Simulation summary

compound  case  theory  remark  result
isolated slab with 5 metal-atom layers built from bulk ferroelectric Pca21 Hf0.5Zr0.5O2 in the (110) orientation  c-axis polarization, alternating hafnium and zirconium planes, uncovered surfaces  r2SCAN+rVV10  the same calculation in HSE06 missed its lab check; the k-mesh can miss a band edge  ionization energy from the bulk VBM at the surface with the higher vacuum level 6.43 eV; bulk-referenced ionization potential on the side with the lower vacuum level 6.16 eV
isolated slab with 8 metal-atom layers built from bulk P21/c HfO2 in the (011) orientation  1 O replaced by NH on each surface per 37 Å² cell  one-shot HSE06 on r2SCAN+rVV10 orbitals and geometries  this method missed its lab check; sensitive to the arrangement of H; the k-mesh can miss a band edge  IP (bulk VBM, average of both sides) 7.14 eV